Computed values

DFT-r2SCAN predicts that Ga₂InAlSb₄ (space group P222₁) ((2+2) SL) has a mean Al–neighbor distance (6 nearest neighbors) of 2.949 Å.